Formula & Space group & Method & Surface energy [J m-2] \\
\hline
ORb4 (1 1 0) surface & No. 139 & r²SCAN+rVV10 & 0.15 \\